Simulation summary

Formula, Symmetry, Method, Remark, Net magnetic moment [μB per atom]
TlIn4Bi3, I4/mcm, r2SCAN+rVV10, -, 0.0
Ni2SiO6, P-31m, r2SCAN+U+rVV10, -, 0.0
Li3SnGe2, #63, r2SCAN+rVV10, -, 0.0
MoOs3, #25, DFT (r2SCAN), -, 0.0
Cr9C7N2, #38, DFT (r2SCAN), -, 0.0
RaHfO3, #221, DFT (r2SCAN), -, 0.0
AgCu2Cd2V3O12, #88, DFT (r2SCAN), the magnetic order is undecided, 0.0
SrCu10O6, #41, r2SCAN+U, -, 0.0
AgZn2GaSe4, #121, DFT (r2SCAN), -, 0.0
Y7Cu2P3S5, #156, DFT (r2SCAN), -, 0.0
PbBi2Te2Se2, #62, HSE06+D3, -, 0.0
FeCo2Ni3Pt3, #47, DFT (r2SCAN), -, 1.2
YRh2In, #225, DFT (r2SCAN), -, 0.0
PbSn9O20, P2/m, r2SCAN+rVV10, -, 0.0
Ag8Nb9S17F, #186, r2SCAN+rVV10, -, 0.0
Ti4NbC3N2, #139, DFT (r2SCAN), -, 0.0
Ti2Os4ZnSi, #166, DFT (r2SCAN), -, 0.0
zinc-blende ZnS, -, DFT (r2SCAN), -, 0.0
TeSe2O6, #205, r2SCAN+rVV10, -, 0.0
ordered Ga0.75Al0.25N, #6, hybrid DFT (HSE06), -, 0.0
TlCuIn2Te4, I-4, DFT (r2SCAN), -, 0.0
LuYO2(O2), Cm, DFT (r2SCAN), -, 0.0
Cs2Cd3Te4, #62, r2SCAN+rVV10, -, 0.0
Sr2Pt2Au, #71, DFT (r2SCAN), -, 0.0